| formula | symmetry | theory | remark | energy of mixing from Pd3Sn and La3Sn in the Pm-3m structure [meV/atom] |
|---|---|---|---|---|
| LaPd₅Sn₂ | I4/mmm | PET-OMAD-S (machine-learned potential) | doubtful: the cell and its end members may not have kept one structure | -5.353 |